DFT results

crystal & space group & case & theory & remark & result \\
\hline
orthorhombic barium metatitanate & - & - & mTASK & doubtful & harmonic mean of the directional hole effective masses 1.444 m_e \\
EuCuSF & P4/nmm & +1% uniaxial strain along [001] & HSE06 hybrid DFT & - & largest atomic spin magnetic moment 6.707 μ_B \\
Hf$_3$Zr$_3$GeSi$_2$ & P$\bar{6}$2m, no. 189 & constrained to the Hf$_3$Ti$_3$GeSi$_2$ lattice & GGA-PBEsol & - & density of states N(E) averaged over approximately E$_F$ ± 0.2 eV 0.792 states/eV per atom; modulus of rigidity (Hill average) 82.02 GPa; E$_{Hill}$ 217.8 GPa; C11 314.8 GPa; C12 165.9 GPa; C13 169.8 GPa \\
SbAs$_5$S$_3$Se$_6$ & Cm, no. 8 & uniaxial [100] strain of -3% & r2SCAN+D3(BJ) & - & a 6.335 angstrom; lattice constant b 11.41 angstrom; lattice constant c 9.673 angstrom; crystallographic density D$_x$ 5.168 g/cm³; mean nearest-neighbour distance 2.544 angstrom; shortest S–neighbor distance in the first coordination shell 2.581 angstrom \\
Ta$_2$RuCo$_3$ & R$\bar{3}$m, no. 166 & - & SCAN & - & density of states N(E) averaged over approximately E$_F$ ± 0.2 eV 1.413 states/eV per atom \\
Y$_4$AlS$_3$ & I4/mmm, no. 139 & - & PET-OMat-S (machine-learned potential) & - & E$_{form}$ -1.58 eV atom⁻¹ \\
InAl$_4$AsPSb$_3$ & P1, no. 1 & P1 chemical order, 80% hetero-pairs & r2SCAN meta-GGA & - & cell volume per atom 27.0 Å³ per atom \\
ZnB₂O₄ & I4/m, tetragonal & - & HSE06 hybrid DFT & - & E$_{form}$ -2.13 eV atom⁻¹ \\